* O vacancy near the o-Hf0.5Zr0.5O2(100)/a-Al2O3 interface, 1.3 Å into the amorphous Al2O3 from interface 1, at a site bonded to 3 Al: HSE06 (remark: one site in one model; includes a wider rearrangement of the stack; not converged with the cell's size; a lower structure may be missing; this method missed its lab check) Et − EV (+2/0, o-Hf0.5Zr0.5O2) 3.87 eV, (+2/0) thermodynamic charge transition level referenced to the conduction-band minimum of orthorhombic Hf0.5Zr0.5O2, positive downward 1.70 eV, defect level (+2/0) above EV of a-Al2O3 3.49 eV, E_CBM(a-Al2O3) − ε(+2/0) 1.95 eV
* H interstitial (H_i) near the interface, o-Hf0.5Zr0.5O2(100) on a-SiO2, 1.8 Å into the amorphous SiO2 from interface 1, bonded to 1 O at charge +1, bonded to 1 Si at charge -1: HSE06 (remark: one site in one model; a metastable level; the H stays a proton, with its electrons on the stack's own atoms; this method missed its lab check) Et − EV (+1/0, o-Hf0.5Zr0.5O2) 5.05 eV, (+1/0) thermodynamic charge transition level referenced to the conduction-band minimum of orthorhombic Hf0.5Zr0.5O2, positive downward 0.51 eV, defect level (+1/0) above EV of a-SiO2 5.57 eV, E_CBM(a-SiO2) − ε(+1/0) 1.90 eV, Et − EV (0/-1, o-Hf0.5Zr0.5O2) 2.34 eV, (0/-1) thermodynamic charge transition level referenced to the conduction-band minimum of orthorhombic Hf0.5Zr0.5O2, positive downward 3.23 eV